Computed values

| crystal | space group | system | functional | remark | result |
|---|---|---|---|---|---|
| barium ditelluride | I4/mcm | hole transport | r²SCAN+SOC | The undoped crystal's own electrons and holes change the coefficient by 10 μV/K or more up to 10¹⁸ per cm³ at 600 K and up to 10¹⁹ at 900 K, and the second set's often at heavier doping and lower temperature too. Those values hang on the gap, and on giving electrons and holes the same relaxation time. r2SCAN usually makes a gap too narrow. HSE06 gives these bands a gap of 1.06 eV | absolute Seebeck coefficient S(T = 900 K) at doping level N = 1e+18 cm⁻³ 106 uV/K; absolute Seebeck coefficient S(T = 900 K) at doping level N = 1e+19 cm⁻³ 344 uV/K; absolute Seebeck coefficient S(T = 900 K) at doping level N = 1e+20 cm⁻³ 193 uV/K; absolute Seebeck coefficient S(T = 900 K) at doping level N = 1e+21 cm⁻³ 68 uV/K |
| ordered Mg0.5Hg0.5Se | Pmn2_1 | - | r²SCAN+rVV10 | - | linear strain along a (%) per 1% increase in volume 0.31; percentage b-axis strain at 1% volumetric strain 0.35; percent change in lattice parameter c per 1% change in volume 0.35 |
| Ca4Al2Si2O11 | C2 | mobile electrons | HSE06+SOC | - | maximum S²σ/τ at 300 K 2.8 ×10¹⁰ W/(m K² s); maximum S²σ/τ at 600 K 7.8 ×10¹⁰ W/(m K² s); maximum S²σ/τ at 900 K 15 ×10¹⁰ W/(m K² s) |
| scandium sesquitelluride | P2_1/m | absolute temperature 600 K | r²SCAN+rVV10 | - | lattice thermal conductivity along the a axis 1.3 W/(m·K); LTC along the b-axis 2.3 W/(m·K); c-axis lattice thermal conductivity 1.3 W/(m·K) |
| ZnIn2TeSe3 | P1 | hole transport | HSE06+SOC | - | maximum S²σ/τ at 300 K 5.5 ×10¹⁰ W/(m K² s); maximum S²σ/τ at 600 K 19 ×10¹⁰ W/(m K² s); maximum S²σ/τ at 900 K 34 ×10¹⁰ W/(m K² s) |
| olivine-type CaYGaO4 | - | absolute temperature 300 K | r2SCAN meta-GGA | - | cutoff frequency for 50% of the phonon heat transport in 100 nm grains 88 cm-1; cutoff frequency for 90% of the phonon heat transport in 100 nm grains 195 cm-1 |
| RbKS | Pnma | hole transport | r²SCAN+SOC | - | absolute Seebeck coefficient S(T = 300 K) at doping level N = 1e+18 cm⁻³ 653 uV/K; absolute Seebeck coefficient S(T = 300 K) at doping level N = 1e+19 cm⁻³ 455 uV/K; absolute Seebeck coefficient S(T = 300 K) at doping level N = 1e+20 cm⁻³ 265 uV/K; absolute Seebeck coefficient S(T = 300 K) at doping level N = 1e+21 cm⁻³ 116 uV/K |
| CsDyZnTe3 | Cmcm | absolute temperature 300 K | r²SCAN+rVV10 | - | lattice thermal conductivity κL of an individual 100 nm crystallite along the a axis 1.4 W/(m·K); b-axis lattice thermal conductivity of a single 100 nm grain 0.37 W/(m·K); single-grain lattice thermal conductivity κl (c axis, 100 nm grain) 0.94 W/(m·K) |
| SrGaAlTe4 | P4/nbm | absolute temperature 600 K | r²SCAN+rVV10 | - | κL 0.93 W/(m·K); lattice contribution to thermal conductivity in the isotopically pure limit 0.93 W/(m·K); lattice thermal conductivity of a polycrystal with 100 nm grains 0.73 W/(m·K); lattice component of thermal diffusivity 0.74 mm²/s; constant-volume heat capacity 1.25 MJ/(m³ K); heat-capacity-weighted anharmonic phonon linewidth as a percentage of frequency 3.3 |
| ZnMoF6 | C2/m | - | HSE06 hybrid DFT | - | optical dielectric constant 2.32; refractive index (RI) 1.52; birefringence 0.022; sub-bandgap reflectance 0.043; electronic polarizability 8.29 Å³ per formula unit |
| NaClO4·H2O | C2/c | - | r2SCAN meta-GGA | - | averaged Na self-IFC 54 N/m; averaged H self-IFC 288 N/m; averaged Cl self-IFC 1346 N/m; averaged O self-IFC 399 N/m |
| TlAgThSe3 | Cmcm | - | r²SCAN+rVV10 | - | averaged Tl self-IFC 18 N/m; averaged Ag self-IFC 63 N/m; averaged Th self-IFC 157 N/m; averaged Se self-IFC 91 N/m |